Zr2TaSi2 in P4/mbm, (201) surface by r2SCAN meta-GGA → surface energy 2.23 J/m²
AgInGeSe₄ in I4̄ by r2SCAN+rVV10 → volume 26.0 Å³ per atom
L12 Cu₃Au(221) surface by RPBE → surface energy 1.04 J/m²
Tb₃NbO₇ in Cmcm by r2SCAN meta-GGA → density 7.82 g/cm³, energy above competing phases 26 meV/atom
LuInO₃ in P6₃cm by HSE06 with spin-orbit coupling → computed band gap 3.33 eV
Na₂AlBO₄ in I4̄, spin-paired calculation by r2SCAN meta-GGA → shear modulus 60.5 GPa, Young's modulus 154 GPa
Zr₂Ni₇ in C2/m by r2SCAN meta-GGA → density 8.66 g/cm³, energy above competing phases -6 meV/atom, cohesive energy 5.29 eV/atom, states at Fermi level 0.79 per eV per atom
La4Sb3 in I-43d, (321) surface by DFT (PBEsol) → surface energy 0.95 J/m²
YCu₆O₈ in Fm3̄m by r2SCAN meta-GGA → shear modulus 45 GPa, Young's modulus 123 GPa
BiScS₂ in P2₁/m by r2SCANh → volume 24.9 Å³ per atom
Sr₅Au₂Bi₅ in C2/m by r2SCAN+rVV10 → density 7.96 g/cm³, energy above competing phases 32 meV/atom, cohesive energy 3.40 eV/atom, states at Fermi level 0.36 per eV per atom
CsCl-type FeCo(110) surface, slab: large by RPBE → adsorption energy of CH3 by RPBE 0.66 eV